Computed values

At the optB88-vdW level, Au1 Cu1 Hf1 In1 in F-43m shows a density of states within about 0.2 eV of the Fermi energy of 0.331 states/eV per atom and a Fermi-surface average of vF of 7.183 10⁵ m/s. According to GGA-PBEsol, substitutional W on the Hf site in Hf1 N3 Nb1 Zr1 in P-6m2 (1 out of 8) has a density of states within about 0.4 eV of the Fermi energy of 0.286 states/eV per atom. According to GGA-PBEsol, the (110) surface of Mo2RuCu in P4mm (4.5 Å film) has a surface energy of 2.12 J/m^2. According to r2SCAN meta-GGA, Li2ZnSiS4 in I-4 has a mean atomic volume of 19.4 Å3/atom. At the HSEsol level, a sheet of LuH2Br in R-3m (2 layers) shows an ionisation energy of 5.15 eV. At the GGA-PBEsol level, a (010)-cut slab of Co3 Ir1 Ru1 (≈7-Å-thick layer with the outermost Co substituted by Mn, indices in the ordered crystal's lattice basis) (remark: doubtful) shows a work function φ of 4.64 eV. According to GGA-PBEsol, Cr5Ir in P4/mmm has a mean atomic volume of 11.7 Å3/atom. According to r2SCAN meta-GGA, 9R Li(0001) surface in R-3m (5.0 Å slab) has a surface energy of 0.53 J/m^2. At the r2SCAN meta-GGA level, N1 Si1 Zr3(100) surface in Cmcm (3.4 Å slab) shows a density of states within about 0.2 eV of the Fermi energy of 0.827 states/eV per atom. At the DFT-LDA level, substitutional Zn on the Ge site in CaGeO3 perovskite in Pnma (1 out of 8) (remark: doubtful: the moment doesn't fit the electron count, so bands are partly filled on this k-mesh) shows a total spin moment ms of the cell of 1.86 μ_B and a maximum spin magnetic moment on a single atom of 0.186 μ_B. According to HSE06 hybrid DFT, Cl substituting for Te (next to 5 Ba and 1 Ca) in Ba3CaTe4 in Cmmm (1 in 16) (remark: doubtful: it includes the strain energy of another functional's geometry) has a substitutional energy of -0.05 eV. According to PET-OMAD-S+D3(BJ) (machine-learned potential), a sheet of Ga2S3 in Cmc21 (2 layers) has a cleavage energy Ecl of 0.49 J/m^2. According to r²SCAN+rVV10, Fe substituting for Ni in hcp Ni in P63/mmc (1 in 36) has a substitutional energy of -0.56 eV. According to GGA-PBEsol, Al1 Ca1 Pt2 Si1(100) surface in P4/nmm (4.1 Å slab) (remark: doubtful) has a density of states within about 0.2 eV of the Fermi energy of 0.383 states/eV per atom. According to r2SCAN meta-GGA, Ag2 Al1 Sc2(110) surface in Cmmm (8.4 Å slab) has a work function φ of 3.26 eV. According to GGA-PBEsol, LuScCu2O2Se2 in P4mm has a calculated maximum bandgap in the neighbourhood of the Fermi energy of 1.218 eV and a calculated energy gap between occupied and unoccupied states of 1.218 eV. According to SOGGA, Sb1 Ta1 Ti2(110) surface in P4/mmm (7.3 Å slab) (remark: doubtful: it includes the strain energy of another functional's geometry) has a surface energy of 1.80 J/m^2. According to GGA-PBEsol, Nb1 Ta4 W1(101) surface in P4/mmm (9.3 Å slab) has a density of states within about 0.2 eV of the Fermi energy of 1.170 states/eV per atom. According to r2SCAN meta-GGA, As1 Sn2 Te1 in R3m has a mean atomic volume of 28.9 Å3/atom. At the HSE06 hybrid DFT level, substitutional As on the Al site in tau-MnAl in P4/mmm (1 out of 16) (remark: doubtful: it includes the strain energy of another functional's geometry) shows a substitutional energy of 0.52 eV. According to BLYP, Co1 Ru2(11-20) surface in P-6m2 (5.3 Å slab) has a work function φ of 3.85 eV. According to M06-2X, Zn6S5Se in C222 has a calculated maximum bandgap in the neighbourhood of the Fermi energy of 5.769 eV and a calculated energy gap between occupied and unoccupied states of 5.769 eV. According to r²SCAN+rVV10, ordered Sn0.25Ge0.75Se0.25Te0.75 in Pm has a lattice parameter along the a axis of 4.754 Å, a length of lattice vector b of 4.100 Å and a lattice constant c of 11.53 Å. According to r²SCAN-L, ordered SrNi2Mg2.5Zn0.5 in Cmmm has a mean atomic volume of 19.7 Å3/atom.